DFT results

## low-density amorphous InGaZnO$_{4}$ (4.75 g/cm³), O atom (bonded to 1 In, 1 Ga and 1 Zn; 2.91 Å from the defect) at interstitial H (charge -1; as a hydroxyl; nearest metals Zn at 2.4 Å, In at 2.5 Å, Zn at 2.5 Å, Zn at 2.9 Å and Ga at 3.1 Å)
r2SCAN results
remark: not checked against measurements; a learned potential made the glass; metals trap two of the electrons, and in HSE06 such forms are almost never as stable as charge +1; without the cell's charged background, about 0.2 eV higher per unit of positive charge; with the core hole its sign may differ
initial-state O 1s core-level shift (CLS) from the mean O binding energy in the defect-free film: -0.52 eV
change in the atom's initial-state O 1s binding energy on introducing the defect: 0.06 eV